With r²SCAN, we obtain for Ca(BH4)2 (P42/m) an electron density-of-states effective mass of 2.5 m_e, an electron effective density of states (Nc) at 300 K of 9.8e+19 cm^-3, a spacing of the two lowest CBs of 0.04 eV, an effective mass (holes) of 1.2 m_e, a DOS effective mass m*_DOS (holes) of 1.1 m_e and a Nv at 300 K of 3.1e+19 cm^-3. Calculations on VBO4 (P-1) with r2SCAN shifted to the HSE06 gap yield an E_onset (direct absorption, α = 1/μm) of 4.25 eV, a theoretical energy difference ΔE (absorption onset minus band gap) of 0.06 eV, an E_onset (direct absorption, α = 10/μm) of 4.64 eV, a direct optical absorption coefficient α at λ = 589 nm of 0.00 per μm and a η_max of an ideal 0.5 μm thick solar cell (direct transitions only) of 0.0 %. With r2SCAN+rVV10, we obtain for BaPt2Sb2 (C2/m) a mean atomic volume of 25.1 Å3/atom. With r²SCAN, we obtain for Ba3Zn8Al3 (Immm) an average Bader volume of Ba of 28.1 Å³, an average Bader volume of Zn of 22.2 Å³ and an average Bader volume of Al of 17.8 Å³. With r2SCAN+rVV10 shifted to the HSE06 gap, we obtain for K3Mg2Cl6F (I4/mmm) a n⊥c (λ = 589 nm) of 1.63 and a c-axis refractive index at 589 nm of 1.61. With r²SCAN, we obtain for HfZrCoCu (Amm2) a principal EFG component Vzz at the Cu site of 5.74 ×10²¹ V/m², a copper electric field gradient (EFG) asymmetry parameter of 0.05, a magnitude of the Cu quadrupole coupling constant of 30.5 MHz and a maximum copper nuclear quadrupole resonance (NQR) frequency of 15.3 MHz. With r²SCAN, we obtain for CaRuAl4 (Pmma) a calcium 3d density of states at the Fermi energy per eV per calcium atom of 0.32, a ruthenium 4d density of states at the Fermi energy per eV per ruthenium atom of 0.71 and an aluminum 3p density of states at the Fermi energy per eV per aluminum atom of 0.38. With r2SCAN+U, we obtain for Mn3SiO4F2 (Pnma) an energy separation to the next valence band of the same spin of 0.05 eV. Calculations on SrZnCl4 (I4_1/a) with r2SCAN+rVV10 yield a magnitude of the Zn quadrupole coupling constant of 7.02 MHz, a maximum zinc nuclear quadrupole resonance (NQR) frequency of 2.11 MHz, a principal EFG component Vzz at the Cl site of 10.8 ×10²¹ V/m², a chlorine electric field gradient (EFG) asymmetry parameter of 0.48, a magnitude of the Cl quadrupole coupling constant of 21.4 MHz and a maximum chlorine nuclear quadrupole resonance (NQR) frequency of 11.1 MHz. Calculations on SrMgAg4Ga2 (R-3m) with r²SCAN yield a second-order elastic constant C11 of 111 GPa, a second-order elastic constant C12 of 56.1 GPa, a second-order elastic constant C13 of 39.9 GPa, a second-order elastic constant C33 of 61.9 GPa, a second-order elastic constant C44 of 19.2 GPa and a second-order elastic constant C14 of -14.5 GPa. Calculations on LaRuP2 (P2_1/m) with r²SCAN yield a P 3p orbital occupancy per atom of 3.4 and an occupied P 3p band centre relative to EF of -3.97 eV. With r²SCAN, we obtain for LaCo2Si2 (P4/nmm) a density of electronic states at εF of 0.68 per eV per atom. With r²SCAN, we obtain for Pu2H5 (I4_1/amd) a total magnetic moment per atom of 0.00 μ_B/atom. Calculations on SrMgSn2 (Pnma) with r²SCAN yield a minimum Mg–Sn interatomic distance of 2.80 Å and a minimum Sr–Sn interatomic distance of 3.46 Å. Calculations on Ca6Sb2PS (P21/c) with r2SCAN+rVV10 yield an E_form of -1.39 eV/atom. With r²SCAN, we obtain for La3NiGa3Sn2 (P-62m) a density of electronic states at εF of 0.59 per eV per atom. Calculations on Ni8RuS8 (Fm-3m) with r²SCAN yield an E_form of -0.51 eV/atom. Calculations on Ag3HgCl6 (P2_1/c) with r2SCAN+rVV10 yield an E_form of -0.68 eV/atom. With r²SCAN, we obtain for NbFeNi (Imma) a NN Fe–Fe separation of 2.38 Å, a minimum Fe–Ni interatomic distance of 2.41 Å and a minimum Nb–Ni interatomic distance of 2.80 Å. With r²SCAN, we obtain for KTl (P63/mmc) a DOS(EF) (with SOC) of 0.07 per eV per atom. Calculations on Tl2MnF4 (I4/mmm) with HSE06 yield a largest sphere-integrated Mn moment magnitude of 4.25 Bohr magnetons. With r²SCAN, we obtain for La2Ga6Sn (P-3m1) a lanthanum 5d density of states at the Fermi energy per eV per lanthanum atom of 0.48, a lanthanum 4f density of states at the Fermi energy per eV per lanthanum atom of 0.13, a gallium 4s density of states at the Fermi energy per eV per gallium atom of 0.052, a gallium 4p density of states at the Fermi energy per eV per gallium atom of 0.22, a tin 5s density of states at the Fermi energy per eV per tin atom of 0.14 and a tin 5p density of states at the Fermi energy per eV per tin atom of 0.16. With r²SCAN, we obtain for Zr2O(AsO4)2 (C2/m) a ratio of bulk to shear moduli (K/G) of 1.86, a compressional wave velocity of 5.54 km s⁻¹, a shear-wave speed cs of 3.10 km s⁻¹, an average elastic wave velocity vm of 3.45 km s⁻¹, a Debye temperature of 423 K and a lower limit of lattice thermal conductivity of 1.1 W/m-K. With r²SCAN, we obtain for Ni3InGe2 (P6/mmm) a bulk modulus of 144 GPa.